formula  symmetry  method  formation energy [eV/atom]
orthorhombic Lu2NO  Imma  SevenNet-l3i5 (machine-learned potential)  -2.44
Cu2ZnGeS4  Ama2  MACE-MPA-0 (machine-learned potential)  -0.37